In3PAsSb (P3m1)
functional: SevenNet-l3i5 (machine-learned potential)
remark: without LO-TO splitting
top zone-centre optical mode: 299 cm-1

cubic Li2O (Pn-3m)
functional: MACE-MPA-0 (machine-learned potential)
frequency of the lowest Γ-point optical mode (negative values denote imaginary frequencies): -46.73 cm-1